DFT results

freestanding HfO2 membrane with (011) faces and 8 cation layers, derived from the polar oIII polymorph (Pca2_1), polar axis [001], 1 added O (peroxo) per side per 37 Å² cell | r2SCAN+rVV10 (remark: not checked against measurements; it may have no barrier to the lower form; only metastable) | Δd_1,2/d_bulk (cation layers counted from the positive-polarization face) -26.7 % | Δd_2,3/d_bulk (cation layers counted from the positive-polarization face) 15.5 % | Δd_3,4/d_bulk (cation layers counted from the positive-polarization face) -3.5 % | Δd_4,5/d_bulk (cation layers counted from the positive-polarization face) 4.2 % | Δd_5,6/d_bulk (cation layers counted from the positive-polarization face) -5.1 % | Δd_6,7/d_bulk (cation layers counted from the positive-polarization face) 24.4 %